We ran PET-OMAD-S (machine-learned potential) on Ti6PdPb (Pm-3) and found that its Voigt–Reuss–Hill shear modulus is 52.07 GPa, its E_Hill is 136.8 GPa, its C11 is 206.1 GPa, its C12 is 80.27 GPa, its C44 is 45.89 GPa and its Hill-averaged Poisson ratio is 0.313.

When AgAuBi2O4 (C2/m) is calculated with SevenNet-0 (machine-learned potential), the Voigt–Reuss–Hill shear modulus is 11.08 GPa, the E_Hill is 30.90 GPa, the highest phonon frequency at q = 0 for the cell used in the calculation is 555.1 cm-1, the mixing energy relative to AuBiO₂ and AgBiO₂ in the C2/m structure is -3.066 meV/atom, the Hill-averaged Poisson ratio is 0.394 and the longitudinal acoustic velocity (polycrystalline average) is 2.692 km s⁻¹.